First-principles data

Formula	Theory	Remark	Result
GaN with an a-Ge$_{0.8}$Ga$_{0.2}$O$_{1.9}$ overlayer	r²SCAN with hybrid band edges	a learned potential made the glass	valence band offset (hole barrier) 2.062 eV
Fd-3m Ge(110) on P-4m2 AlInP2(100) [zincblende (110)]	r²SCAN+rVV10 with HSE06 band edges	not checked against measurements	valence band lineup (Ge measured from AlInP$_2$) 1.37 eV; conduction band lineup (Ge measured from AlInP$_2$) -0.15 eV
Ru(0001) (P6$_3$/mmc)/Al$_2$O$_3$(0001) (R$\bar{3}$c) interface	r²SCAN+rVV10	this method failed a lab check: work of separation	work of separation 2.11 J m-2
K(110)/LaAlO$_3$(10$\bar{1}$0)	r²SCAN+rVV10 with HSE06 band edges	-	Schottky barrier to the conduction band 0.49 eV
Re$_3$W–a-Al$_2$O$_3$ interface	DFT (r2SCAN)	a learned potential made the glass	workfunction of the detached gate metal 4.378 eV; work of separation with slabs frozen at the interface geometry 2.136 J m-2
Cu$_2$CdSnTe$_4$(101) (I$\bar{4}$2m)/GaP(110) (F$\bar{4}$3m) interface	r²SCAN+rVV10	-	work of separation 0.81 J m-2; minimum distance across the interface d$_{min}$ 2.47 Å; interface dipole potential step ΔV 0.17 eV
interface of AlGaAs (Al fraction 0.8125) with AlGaAs (Al fraction 0.1875) on a (001) GaAs substrate	HSE06 + SOC	-	conduction band lineup (Al$_{0.1875}$Ga$_{0.8125}$As measured from Al$_{0.8125}$Ga$_{0.1875}$As) -0.066 eV; valence band lineup (Al$_{0.8125}$Ga$_{0.1875}$As measured from Al$_{0.1875}$Ga$_{0.8125}$As) -0.367 eV; computed band gap E$_g$ of Al$_{0.8125}$Ga$_{0.1875}$As 1.967 eV; computed band gap E$_g$ of Al$_{0.1875}$Ga$_{0.8125}$As 1.534 eV
AlInAs$_2$(100) (P$\bar{4}$m2) [zincblende (110)] contacted by TaAs$_2$(20$\bar{1}$) (C2/m)	r²SCAN+rVV10 with HSE06 band edges	this method failed a lab check: a barrier's change between two metals on one substrate	Schottky barrier to the conduction band 0.38 eV; Schottky barrier to the valence band 1.02 eV
LaCuOS(102) (P4/nmm)/ZnAl$_2$Te$_4$(100) (I$\bar{4}$) interface	r²SCAN+rVV10 with HSE06 band edges	-	valence band lineup (LaCuOS measured from ZnAl$_2$Te$_4$) 1.32 eV; conduction band lineup (LaCuOS measured from ZnAl$_2$Te$_4$) 1.98 eV
MoS$_2$ monolayer with an a-ScTaO$_4$ overlayer	dielectric-dependent PBE0	a learned potential made the glass; this method failed its lab check	computed gate dielectric bandgap 5.748 eV
LaOF(001) (P4/nmm)/Mo$_2$N(001) (I4$_1$/amd) interface	r²SCAN+rVV10	this method missed its lab check	out-of-plane static ε$_r$ of the film 10.7
TiAl(101) (P4/mmm)/Si$_2$N$_2$O(100) (Cmc2$_1$) interface	r²SCAN+rVV10	-	minimum distance across the interface d$_{min}$ 1.87 Å